Computed values

Task: estimate the r²SCAN result for Y at the Σ13 (431)[-111] symmetric tilt grain boundary in bcc Mo (substituting for Mo 3.5 Å from the boundary plane, one solute atom per 1.01 nm²) (remark: this method missed its lab check).
Answer: segregation energy from a substitutional site in bulk Mo (negative if bound) -0.04 eV